Calculated properties

1. monoclinic HfO2 (P21/c), Nb on Hf's site next to a vacancy of O, on the O site with 3 Hf neighbours at a mean 2.08 Å, net spin 0 μB at charge +3 and 1 μB at charge +2: r2SCAN (remark: the pair isn't bound at some charges; the host also self-traps holes; such energies were too low in their lab check) vertical PL energy, valence band hole captured by the defect at q = +2 1.24 eV, optical ionization energy (vertical) for hole detrapping from charge +3 3.34 eV